First-principles data

WZ GaAs, substitutional Hf impurity at the Ga site, doped with 4.17% hafnium by HISS (remark: doubtful) -> net μ_spin per cell 1 μB, maximum site-projected spin moment 0.035 μB
AgGaSTe (space group Cc, monoclinic) by r2SCAN -> volume per atom 25.8 Å³/atom
Al2Co2Ni2CuAg (space group Cmmm, orthorhombic) by MACE-MPA-0 (machine-learned potential) -> excess enthalpy over a mechanical mixture of Pmmm AlCoNiCu and Pmmm AlCoNiAg 6.691 meV atom⁻¹
LaIrPdGa2 intermetallic (space group P4/nmm, tetragonal), (100) surface, 8.5-Å-thick slab by HSE06 -> DOS within ~0.2 eV of EF 0.459 states/eV per atom
MgHfPd2 intermetallic (space group P6_3/mmc, hexagonal) by optB86b-vdW -> DOS within ~0.4 eV of EF 0.591 states/eV per atom
SrBi2O4 (space group C2/m), Na substituting for Bi (site 2 of 2), 1 in 8 by r2SCAN+rVV10 -> maximum site-projected spin moment 0.845 μB
Ru2NiCu intermetallic (space group P4/mmm, tetragonal), substitutional Li impurity at the Cu site, substitution level 1/9 by r2SCAN -> substitution energy E_sub -0.08 eV
gold iodide AuI (space group C2/m, monoclinic) by LDA (remark: doubtful) -> electron effective mass 0.35 m0